Task: estimate the PET-OMat-S (machine-learned potential) result for monoclinic Ni3AgCoCuSn2 [Pm, #6].
Answer: ΔE_mix vs. Pm Ni3AgCu2Sn2 and Pm Ni3AgCo2Sn2 18.94 meV atom⁻¹